crystal  space group  case  theory  surface energy [J/m²]
(102) Cu₂InGaSe₄ surface  I4̄2m, #121  top layer Se, then Cu₂InGaSe₂  r2SCAN  0.42